- beta-silicon nitride, O$_\text{N}$ defect, N site at Wyckoff 2c (3-fold axis), q = +1, without phonon–carrier scattering, defect density 1e20 cm⁻³, orientational average: PBEsol (partly with r2SCAN force constants) + T-matrix and Boltzmann transport (remark: the same calculation in r2SCAN missed its lab check on dopants that give free carriers; the defect's scattering is probably a little low; this method makes the pure crystal's conductivity far too high) added thermal resistivity at 300 K 0.54 m K/kW